{"compound": "N2RuZr(11-20)", "space_group": "No. 166", "system": "slab thickness = 5.0 Å", "method": "DFT-PBEsol", "remark": "doubtful: it includes the strain energy of another functional's geometry", "surface energy per unit area [J/m2]": 3.19}
{"compound": "AlGaInP3(11-20)", "space_group": "No. 156", "system": "slab thickness = 4.0 Å", "method": "DFT-PBE", "surface energy per unit area [J/m2]": 0.54}
{"compound": "Li3Sb", "space_group": "Fm-3m", "system": "(110) surface, 4.6 Å film", "method": "DFT-PBEsol", "remark": "doubtful: it includes the strain energy of another functional's geometry", "surface energy per unit area [J/m2]": 0.56}
{"compound": "WGeSi", "space_group": "I4mm", "system": "(110) surface, 9.3 Å film", "method": "SevenNet-l3i5 (machine-learned potential)", "surface energy per unit area [J/m2]": 1.57}
{"compound": "SiTi(100)", "space_group": "No. 65", "system": "slab thickness = 10.9 Å", "method": "DFT-PBE", "remark": "doubtful: it includes the strain energy of another functional's geometry", "surface energy per unit area [J/m2]": 1.45}
{"compound": "cubic H2La(110)", "system": "slab thickness = 9.9 Å", "method": "DFT (LDA)", "remark": "doubtful: it includes the strain energy of another functional's geometry", "surface energy per unit area [J/m2]": 1.04}
{"compound": "Co2Cu", "space_group": "C2/m", "system": "(100) surface, 9.0 Å film", "method": "MEAM (force field)", "surface energy per unit area [J/m2]": 1.68}
{"compound": "As2BaCoNi(100)", "space_group": "No. 119", "system": "slab thickness = 8.1 Å", "method": "DFT-PBEsol", "remark": "doubtful: it includes the strain energy of another functional's geometry", "surface energy per unit area [J/m2]": 0.95}
{"compound": "Co2Si2TiV(010)", "space_group": "No. 11", "system": "slab thickness = 5.5 Å", "method": "WC", "remark": "doubtful: it includes the strain energy of another functional's geometry", "surface energy per unit area [J/m2]": 3.15}
{"compound": "FeB-type NiY(010)", "space_group": "No. 62", "system": "slab thickness = 4.1 Å", "method": "DFT-PBEsol", "surface energy per unit area [J/m2]": 1.38}
{"compound": "MnP-type NiSi(100)", "space_group": "No. 62", "system": "slab thickness = 5.1 Å", "method": "AM05", "remark": "doubtful: it includes the strain energy of another functional's geometry", "surface energy per unit area [J/m2]": 2.56}
{"compound": "GdN2Y(110)", "space_group": "No. 123", "system": "slab thickness = 4.9 Å", "method": "DFT-PBEsol", "surface energy per unit area [J/m2]": 1.00}
{"compound": "MgSiO3", "space_group": "C2/m", "system": "(100) surface, 20.7 Å film", "method": "DFT-PBEsol", "surface energy per unit area [J/m2]": 1.13}
{"compound": "Al3Ni(010)", "space_group": "No. 11", "system": "slab thickness = 7.2 Å", "method": "DFT-PBE", "remark": "doubtful: it includes the strain energy of another functional's geometry", "surface energy per unit area [J/m2]": 1.29}
{"compound": "W4Mo", "space_group": "Fmmm", "system": "(010) surface, 6.8 Å film", "method": "EAM (force field)", "surface energy per unit area [J/m2]": 2.49}
{"compound": "orthorhombic NiGe", "space_group": "Pnma", "system": "(100) surface, 10.8 Å film", "method": "DFT-PBEsol", "remark": "doubtful: it includes the strain energy of another functional's geometry", "surface energy per unit area [J/m2]": 2.04}
{"compound": "3C-GaP(110)", "system": "slab thickness = 7.8 Å", "method": "WC", "remark": "doubtful: it includes the strain energy of another functional's geometry", "surface energy per unit area [J/m2]": 0.89, "expt.": "surface energy = 1.5 J/m² (single crystal, (110) face, indentation bend fracture)"}
{"compound": "cinnabar-type HgSe(10-10)", "space_group": "No. 152", "system": "slab thickness = 6.1 Å", "method": "PET-MAD-S 1.6 (machine-learned potential)", "surface energy per unit area [J/m2]": 0.35}
{"compound": "N2ScY(110)", "space_group": "No. 123", "system": "slab thickness = 11.8 Å", "method": "PET-OMat-S (machine-learned potential)", "surface energy per unit area [J/m2]": 0.94}
{"compound": "GeSiZr(110)", "space_group": "No. 22", "system": "slab thickness = 4.4 Å", "method": "DFT (LDA)", "surface energy per unit area [J/m2]": 1.74}
{"compound": "Cd5STe4", "space_group": "R3m", "system": "(11-20) surface, 4.6 Å film", "method": "PBE+D3", "remark": "doubtful: it includes the strain energy of another functional's geometry", "surface energy per unit area [J/m2]": 0.29}
{"compound": "zinc-blende AlSb(110)", "system": "slab thickness = 6.6 Å", "method": "PET-OMAD-S (machine-learned potential)", "surface energy per unit area [J/m2]": 0.62}
{"compound": "Ag2CuSn(100)", "space_group": "No. 31", "system": "slab thickness = 4.6 Å", "method": "PET-OMat-S (machine-learned potential)", "surface energy per unit area [J/m2]": 0.61}
{"compound": "Ga2Li3(0001)", "space_group": "No. 166", "system": "slab thickness = 9.2 Å", "method": "DFT (LDA)", "remark": "doubtful: it includes the strain energy of another functional's geometry", "surface energy per unit area [J/m2]": 2.08}